Ti3Al2 (space group R-3m); HSE (remark: doubtful); magnetic moment per atom: 0.31 μ_B/atom
AlLaMgMn2 (space group No. 22); GGA-PBEsol; magnetic moment per atom: 0.41 μ_B/atom
AuFe2Ni3 (space group No. 123), with the lattice vectors of Fe2Ni3Cu; rev-vdW-DF2; magnetic moment per atom: 1.09 μ_B/atom
CoNbPdSi2 (space group No. 119); WC; magnetic moment per atom: 0.08 μ_B/atom
1T-S2V, sheared by +1.12% between the [11-20] and [0001] axes; HSE12; magnetic moment per atom: 0.33 μ_B/atom
TiPdAs (space group P-62m); WC; magnetic moment per atom: 0.14 μ_B/atom
La2Mn2O3Se2 (space group No. 139); LAK; magnetic moment per atom: 0.00 μ_B/atom
CoGaPdTi (space group No. 216); HSE12s; magnetic moment per atom: 0.47 μ_B/atom